With ωB97M-V//r2SCAN+rVV10, we obtain for CH3 adsorbed on bare Si(100), with buckled dimers (p(2×2)) (coverage 0.85 per nm², intact) (remark: the same calculation in r2SCAN+rVV10 missed its lab check) an E_slab+ads − E_slab − E_ads,free of -3.20 eV.
With rev-vdW-DF2, we obtain for O2 adsorbate on a clean CoSi2(111) substrate ending in a Si/Co/Si trilayer (coverage 0.91 per nm², intact) (remark: not checked against measurements; at best metastable, as a reacted form is lower in r2SCAN+rVV10; a bond of the surface opens) an E_slab+ads − E_slab − E_ads,free of -2.07 eV.
With ωB97M-V//r2SCAN+rVV10, we obtain for Al(NMe2)3 adsorbed on amorphous Al2O3 with 7.2 OH per nm² (coverage 0.90 per nm², intact) (remark: not checked against measurements; one small patch, and a learned potential made the glass; counts from the monomer, though the vapour can be largely dimers; the surface is metastable, as it has a lower form; at best metastable, as a reacted form is lower in r2SCAN+rVV10; a bond of the surface opens) an E_slab+ads − E_slab − E_ads,free of -2.51 eV.
With rev-vdW-DF2, we obtain for WH2Cp2 adsorbed on W(110) (remark: this method missed its lab check; some starts fell apart, so it may be short-lived) a chemisorption or physisorption energy (negative if bound) of -5.02 eV and a formation energy (reference species: W(s), CH4(g), H2(g)) of 7.15 eV.